First-principles data

compound; symmetry; case; functional; remark; result
NaAlAsH; P63mc; at 6 GPa; r²SCAN; -; mean atomic volume 16 Å^3/atom
trigonal SrRuIrS6; P312; -; WC; doubtful: it includes the strain energy of another functional's geometry; ΔHf -0.6 eV/atom
GeSi4C5; I-4m2; -; PET-MAD-S 1.6+D3(BJ) (machine-learned potential); without LO-TO splitting; highest Γ-point phonon frequency 912 cm-1
hexagonal HfPd2Mg; P63/mmc; -; r²SCAN; -; average DOS within approximately ±0.2 eV of the Fermi level 0.558 states/eV per atom
KRbLaYTe4; P2/m; -; HSE; -; computed band-gap energy 2.1 eV
tetragonal Ag2ScGaSe4; I-4; -; GGA-PBEsol; -; "lowest ω_opt(Γ) (< 0 if imaginary) 22.17 cm-1; one-third of the trace of the high-frequency dielectric tensor 8.306; n∞ (orientational average) 2.882"
rhombohedral Ga8P7As; R3m; -; r²SCAN; -; mean atomic volume 21 Å^3/atom
LaTiAlGe2; I-4m2; -; LDA; -; ΔHf -0.7 eV/atom
monoclinic Zr2TiSe3H3I3; Cm; -; HSE06+D3; -; "calculated density 5.917 g/cm^3; average nearest-neighbor distance 2.379 Å; cell parameter a 6.241 Å; unit-cell parameter b 10.81 Å; lattice parameter c 7.379 Å; conventional unit-cell parameter β 106.4 deg"
tetragonal Ba3PtO4; I4/mmm; -; MACE-MPA-0 (machine-learned potential); -; "elastic stiffness constant C11 169.0 GPa; elastic stiffness constant C12 92.79 GPa; elastic stiffness constant C13 24.68 GPa; elastic stiffness constant C33 91.20 GPa; elastic stiffness constant C44 0.14 GPa"
monoclinic BaCdB2O5; C2; -; HSE06+BSE; -; "exciton binding energy (lowest direct state) 0.799 eV; optical gap (lowest bright exciton) 4.121 eV; index of refraction at 589 nm (excitons included) 1.859"
hexagonal V4AuSiC2; P-6m2; -; PET-MAD-S 1.6 (machine-learned potential); -; mean atomic volume 12 Å^3/atom